First-principles data

| Compound | Space group | Theory | Remark | Result |
|---|---|---|---|---|
| HfZr2Ti6CN2 | Cm | r²SCAN | - | density of states within about 0.4 eV of the Fermi level 0.631 states/eV per atom; highest zone-centre vibration of the computed cell 655.6 cm⁻¹; energy of mixing from Zr3Ti6CN2 and Hf3Ti6CN2 in the C2/m structure -0.694 meV/atom |
| FeNbRu₂ | I4/mmm | PBEsol | doubtful: the average over energy may be far from the value at the Fermi level itself, and can even change the other way | density of states within about 0.4 eV of the Fermi level 0.798 states/eV per atom |